DFT results

1. TlHgInCl$_2$ (#11): r2SCAN+rVV10 hole effective mass m$_h$* at 7° to the [10$\bar{1}$] axis 0.77 m_0, hole effective mass m$_h$* at 9° to the [101] axis 1.7 m_0, effective mass of holes in the b direction 2.2 m_0